Computed values

The reaction Nb-O + H2S → Nb-SH + H-O of one molecule with one Nb-O bond in amorphous Nb2O5 (at one 1.94 Å bond picked as typical, with the attacked Nb bonded to 7 O, and the leaving O to 2 Nb at an angle of 166° to the bond, at the transition state) was studied in r2SCAN+rVV10 (remark: a learned potential made the glass; other bonds change too; the attacked bond doesn't fully break), where its net Bader charge of the niobium atom under attack equals 2.79 e, its Bader charge on the leaving O atom equals -1.14 e, its partial charge (Bader) on the molecule's S equals -0.28 e and its Bader charge on the transferred H atom equals 0.37 e.